Calculated properties

crystal  theory  result
Si-site Ga at the junction of amorphous Ti0.50Si0.50 with Si (sample no. 7, layer 2, site no. 2, local environment: 1 Ti, 4 Si)  r2SCAN (VASP, unrelaxed)  bulk-to-site segregation energy -0.75 eV; electron Schottky barrier shift Δφ_Bn 0.207 eV
carbon atom replacing silicon at film site 11, with 4 titanium and 3 silicon neighbours, in wide sample 5 of an amorphous Ti0.50Si0.50 contact to silicon  r2SCAN (VASP, relaxed)  bulk-to-site segregation energy -0.851 eV; electron Schottky barrier shift Δφ_Bn 0.0542 eV; dopant-induced volume change -1.18 Å^3
Se_Ge substitutional defect with 4 Ti, 2 Ge and 1 Si nearest neighbors at site 3 in plane 1 of Si0.5Ge0.5/a-Ti0.50(Si,Ge)0.50 interface sample 4  PET-MAD (a learned potential, unrelaxed)  bulk-to-site segregation energy -1.31 eV
arsenic incorporated in the film on the silicon site surrounded by 7 titanium and 1 silicon atoms (site 5) in sample 4 of silicon contacted with amorphous Ti0.50Si0.50  HSE06 with spin–orbit coupling  bulk-to-site segregation energy -1.05 eV; electron Schottky barrier shift Δφ_Bn -0.0765 eV
As in a void of the film (site 2, with 2 Ti, 2 Ge and 3 Si as neighbours) at a contact of amorphous Ti0.50(Si,Ge)0.50 on Si0.5Ge0.5, sample 5  r2SCAN (VASP, relaxed)  bulk-to-site segregation energy -1.34 eV; electron Schottky barrier shift Δφ_Bn 0.0849 eV; dopant-induced volume change 13.0 Å^3
S-doped a-Ti0.50(Si,Ge)0.50 contact on Si0.5Ge0.5 (wide sample 2, dopant on Ge site 7 in layer 1, coordination 3 Ti + 1 Ge + 2 Si)  HSE06 with spin–orbit coupling  bulk-to-site segregation energy -2.20 eV; electron Schottky barrier shift Δφ_Bn -0.0174 eV
amorphous Ti0.50(Si,Ge)0.50 contact to Si0.5Ge0.5 with Si replaced by Sb at film site 6 (sample 12, neighbouring atoms 4 Ti, 1 Ge and 1 Si)  PET-MAD (a learned potential, unrelaxed)  bulk-to-site segregation energy -0.211 eV
Ga dopant occupying Si site 1 in layer 1 of an amorphous Ti0.33(Si,Ge)0.67 contact to Si0.5Ge0.5 (1 Ge and 3 Si nearest neighbors, sample 3)  PET-MAD (a learned potential, unrelaxed)  bulk-to-site segregation energy 0.106 eV
Se for Si in plane 5 (site 8, with 4 Si as neighbours) at a contact of amorphous Ti0.50Si0.50 on Si, wide sample 1  r2SCAN (VASP, relaxed)  bulk-to-site segregation energy -0.193 eV; electron Schottky barrier shift Δφ_Bn -0.314 eV; dopant-induced volume change 1.81 Å^3
Sn_i in the a-Ti0.50Si0.50 layer of a contact to Si (site 1, coordination 4 Ti + 5 Si, sample 23)  PET-MAD (a learned potential, unrelaxed)  bulk-to-site segregation energy 0.642 eV
boron incorporated in the film on the silicon site surrounded by 6 titanium and 1 silicon atoms (site 10) in sample 17 of silicon contacted with amorphous Ti0.50Si0.50  HSE06 with spin–orbit coupling  bulk-to-site segregation energy -0.982 eV; electron Schottky barrier shift Δφ_Bn 0.0199 eV
S for Ge in the film (site 7, with 4 Ti and 1 Ge as neighbours) at a contact of amorphous Ti0.50Ge0.50 on Ge, sample 2  PET-MAD (a learned potential, unrelaxed)  bulk-to-site segregation energy -2.83 eV
In-for-Si substitution at plane 3, site 3 (4-fold coordinated by Si) in a-Ti0.50Si0.50-on-Si contact sample 7  r2SCAN (VASP, relaxed)  bulk-to-site segregation energy -1.10 eV; electron Schottky barrier shift Δφ_Bn 0.316 eV; dopant-induced volume change 4.38 Å^3
antimony incorporated in the film on the silicon site surrounded by 3 titanium and 2 silicon atoms (site 3) in sample 4 of silicon contacted with amorphous Ti0.33Si0.67  PET-MAD (a learned potential, unrelaxed)  bulk-to-site segregation energy -0.379 eV
B-for-Si substitution at plane 3, site 1 (4-fold coordinated by Si) in a-Co0.50Si0.50-on-Si contact sample 3  HSE06 with spin–orbit coupling  bulk-to-site segregation energy -0.449 eV; electron Schottky barrier shift Δφ_Bn 0.623 eV
S for Si in the film (site 3, with 5 Ti and 2 Si as neighbours) at a contact of amorphous Ti0.50Si0.50 on Si, sample 3  r2SCAN (VASP, relaxed)  bulk-to-site segregation energy -2.92 eV; electron Schottky barrier shift Δφ_Bn 0.0164 eV; dopant-induced volume change 4.45 Å^3